DFT results

Formula & Symmetry & Case & Method & V acceptor level depth from the VBM or CBM, whichever is closer [eV] \\
\hline
AlGa$_7$P$_8$ & F$\bar{4}$3m, no. 216 & vanadium-for-gallium substitution & derived from HSE06, and from the study of a defect (r²SCAN, against HSE06's band edges) & 0.48 \\